Simulation summary

bare β-Si3N4(0001), surface N atom (bonded to H and 2 Si; 0.3 Å below the adsorbate-free surface's top heavy atom) beside reacted HCl (split into Cl (on Si) and H (on N)), coverage 0.67 per nm² by r2SCAN+rVV10 (remark: the surface is metastable, as it has a lower form; other products may be lower) → bond length N-H 1.01 Å, shortest bond length N-Si 1.71 Å, longest bond length N-Si 1.72 Å
amorphous SiO₂ with 4.1 Si-CH₃ groups/nm², N atom (in a molecule with no bond to the surface; bonded to 2 H and C; donating an H bond to O) of intact adsorbed (3-aminopropyl)triethoxysilane, coverage 0.69 × 10¹⁴ cm⁻² by r2SCAN+rVV10 (remark: one small patch, and a learned potential made the glass) → bond length N-H 1.01 Å, bond length N-C 1.46 Å, hydrogen-bond length from H to its acceptor (donated to O) 2.21 Å, height above the adsorbate-free surface's top heavy atom -0.5 Å
adsorbate-free Ru(0001), N atom (bonded to H and 2 C, and to Ru of the surface) of intact adsorbed imidazole, coverage 0.99 × 10¹⁴ cm⁻² by r2SCAN+rVV10 → bond length N-H 1.01 Å, shortest bond length N-C 1.44 Å, longest bond length N-C 1.46 Å, bond length N-Ru (to the surface) 2.15 Å, height above the adsorbate-free surface's top heavy atom 2.1 Å